Simulation summary

crystal, space group, system, theory, density of states within about 0.4 eV of the Fermi energy [states/eV per atom]
YTe2, P4/nmm, "neutral V_Te center (5-fold site), 24-atom cell", SOGGA, 0.366
L12 TaCo3, -, "Ga_Ta center, 1 in 8", HSE06, 0.285